Calculated properties

crystal; space group; system; functional; result
tetragonal Cu2PtFe; I-4m2, no. 119; (100) slab, 7.4 Å thick film; DFT (PBEsol); magnetic moment per atom 0.83 μ_B/atom
monoclinic SrAsH; P21/m, no. 11; -; DFT (r2SCAN); "a 4.379 Å; unit-cell parameter b 4.778 Å; c-axis lattice parameter 6.471 Å"